Computed values

C–Hf pair (neutral atoms, isolated), lowest state found, E(AB) − E(A) − E(B) by scalar-relativistic ωB97M-V (remark: not checked against measurements) => interaction energy (0.5 Å apart) 657.5 eV, interaction energy (0.6 Å apart) 366.1 eV, interaction energy (0.7 Å apart) 209.7 eV